{"compound": "tetragonal CdLiPTe4", "space_group": "I-4", "system": "under uniaxial strain of -2.4% in the [110] direction, other dimensions fixed", "method": "HSE06", "calculated energy gap [eV]": 1.38}
{"compound": "tetragonal LaPt2In2B (lanthanum platinum indium boride)", "space_group": "P4/mmm", "method": "PBEsol", "bulk modulus K [GPa]": 127}
{"compound": "Li2TiF6", "space_group": "P-31m", "system": "+3.38% shear strain between [0001] and [1-100]", "method": "DD-r2SCANH", "calculated min. direct gap [eV]": 10.00}
{"compound": "LaAsO4", "space_group": "I41/amd", "method": "r2SCAN", "lowest optical-branch frequency at the BZ center (negative for an imaginary mode) [cm⁻¹]": 88.53, "average high-frequency dielectric constant": 3.376, "orientationally averaged refractive index in the long-wavelength limit": 1.837, "birefringence (n_e − n_o)": 0.105}
{"compound": "orthorhombic Ba2CuO3 (barium copper oxide)", "space_group": "Immm", "system": "[001] axis strained uniaxially by +0.5%", "method": "r2SCAN", "lowest optical-branch frequency at the BZ center (negative for an imaginary mode) [cm⁻¹]": 89.01}
{"compound": "LaYAl2", "space_group": "P4/mmm", "method": "PBEsol", "C33 [GPa]": 87.64, "C44 [GPa]": 59.65, "direction-averaged Drude plasma frequency [eV]": 3.527, "basal-plane Drude plasma energy ħω_p [eV]": 3.665, "free-carrier plasma energy in the c direction [eV]": 3.234, "orientation-averaged ρλ product [10⁻¹⁶ Ω m²]": 23.11}
{"compound": "rhombohedral InGaAl3P5 (indium gallium aluminum phosphide)", "space_group": "R3m", "method": "r2SCAN", "remark": "without LO-TO splitting", "highest Γ-point phonon frequency [cm⁻¹]": 470}
{"compound": "rhombohedral Sr2CsO6I", "space_group": "R-3", "method": "r2SCAN", "static dielectric constant κ": 9.0}
{"compound": "tetragonal intermetallic SrTiPt2Sn", "space_group": "I-4m2", "method": "r2SCAN", "ΔH_f [eV atom⁻¹]": -0.85}
{"compound": "Ti3Mo2Si3C8", "space_group": "P3m1", "method": "HSE06", "calculated energy gap [eV]": 0.00}
{"compound": "trigonal Cs2SrMnBr6 (cesium strontium manganese bromide)", "space_group": "P-3m1", "method": "PBEsol", "shear modulus (VRH average) [GPa]": 5.49, "aggregate Young's modulus Y (VRH) [GPa]": 13.81, "C11 [GPa]": 19.48, "C12 [GPa]": 6.41, "C13 [GPa]": 2.44, "C33 [GPa]": 23.95}
{"compound": "TiPt5", "space_group": "Cmmm", "method": "PBEsol", "density of states N(E) averaged over approximately E_F ± 0.2 eV [states/eV per atom]": 0.811}
{"compound": "LiSrCuF6", "space_group": "P312", "system": "+0.75% uniaxial strain along [1-100]", "method": "r2SCAN", "mean atomic volume [Å³ per atom]": 13.1}
{"compound": "tetragonal CdHg2ZnTe4 (cadmium mercury zinc telluride)", "space_group": "P-4m2", "system": "biaxially strained by +2% in the (110) plane", "method": "HSE06", "lowest optical-branch frequency at the BZ center (negative for an imaginary mode) [cm⁻¹]": 24.72}
{"compound": "hexagonal Hf6NiGe2 (hafnium nickel germanide)", "space_group": "P-62m", "method": "HSE06", "ΔH_f [eV atom⁻¹]": -0.55}
{"compound": "Ti3GaB", "space_group": "Pm-3m", "method": "HSE06", "calculated energy gap [eV]": 0.00}
{"compound": "beta-PtO2", "space_group": "Pnnm", "method": "r2SCAN", "remark": "without LO-TO splitting", "highest Γ-point phonon frequency [cm⁻¹]": 709, "experimental value": "PtO2 (α, P-3m1): highest zone-centre phonon = 560 cm⁻¹ (Eg, highest of Raman-active modes only, Raman scattering)"}
{"compound": "cubic Cs2TiBr6 (cesium titanium(IV) bromide)", "space_group": "Fm-3m", "method": "r2SCANh", "mean atomic volume [Å³ per atom]": 34.9}
{"compound": "Cs2SrZnBi2", "space_group": "P-4m2", "method": "PBEsol", "remark": "doubtful: the gap is so narrow that the bands may be inverted", "hole effective mass m_h* harmonically averaged over directions [m_e]": 0.559}
{"compound": "cubic intermetallic RuCu3", "space_group": "Pm-3m", "method": "SCAN+rVV10", "ΔH_f [eV atom⁻¹]": 0.31}
{"compound": "tetragonal Co2GeS4", "space_group": "I-42m", "system": "at the lattice parameters of Mn2GeS4", "method": "PBEsol", "magnetization M [μ_B/atom]": 0.00}
{"compound": "tetragonal Ru2CaGeAs", "space_group": "I4mm", "method": "r2SCAN-L", "mean atomic volume [Å³ per atom]": 18.2}
{"compound": "orthorhombic intermetallic VWCu2", "space_group": "Cmmm", "system": "at the lattice parameters of VWIr2", "method": "r2SCAN", "mean NN distance [Å]": 2.716, "mean bond length between the Cu site and its 12 nearest neighbours [Å]": 2.726}
{"compound": "tetragonal Cs2NaLiTe2 (cesium sodium lithium telluride)", "space_group": "P-4m2", "method": "PBEsol", "lowest optical-branch frequency at the BZ center (negative for an imaginary mode) [cm⁻¹]": 42.05, "κ_l,avg (300 K) [W m⁻¹ K⁻¹]": 0.695, "phonon thermal conductivity κ_ph in the plane normal to c at room temperature [W m⁻¹ K⁻¹]": 0.788, "c-axis lattice thermal conductivity at room temperature [W m⁻¹ K⁻¹]": 0.510, "lattice thermal conductivity (κ_xx + κ_yy + κ_zz)/3 at room temperature with one isotope per element [W m⁻¹ K⁻¹]": 0.698}
{"compound": "rhombohedral Sc2SeP", "space_group": "R-3m", "method": "MACE-MPA-0 (machine-learned potential)", "ΔH_f [eV atom⁻¹]": -1.64}
{"compound": "tetragonal MgCaPH", "space_group": "P4/nmm", "method": "HSE06", "ΔH_f [eV atom⁻¹]": -0.84}
{"compound": "trigonal Be4Mg2S3Se3", "space_group": "P3m1", "method": "PBEsol", "remark": "without LO-TO splitting", "highest Γ-point phonon frequency [cm⁻¹]": 626}
{"compound": "Cu4PtAl5", "space_group": "P4/mmm", "method": "EAM (force field)", "remark": "doubtful: it relaxed to a cell whose proportions differ from the given one's by over 8%", "C11 [GPa]": 61.95, "C12 [GPa]": 94.90, "C13 [GPa]": 86.34, "C33 [GPa]": 174.9, "C44 [GPa]": 41.06}
{"compound": "monoclinic SnGe3SeTe3", "space_group": "Pm", "system": "biaxially strained by -1.5% in the (001) plane", "method": "rVV10", "lowest optical-branch frequency at the BZ center (negative for an imaginary mode) [cm⁻¹]": 16.97}
{"compound": "La4PdAg3", "space_group": "P4/mmm", "method": "PBEsol", "C33 [GPa]": 74.24, "C44 [GPa]": 17.06, "VRH Poisson's ratio": 0.401, "isotropic aggregate V_P [km/s]": 3.164, "transverse elastic wave velocity in the polycrystal [km/s]": 1.288, "Θ_D (elastic) [K]": 147.2}
{"compound": "trigonal Al5InAs3Sb3", "space_group": "P3m1", "method": "PET-OMAD-S (machine-learned potential)", "mean atomic volume [Å³ per atom]": 26.8}
{"compound": "VNi", "space_group": "P21/m", "system": "-1.6% uniaxial strain along [010]", "method": "PBEsol", "calculated energy gap [eV]": 0.00}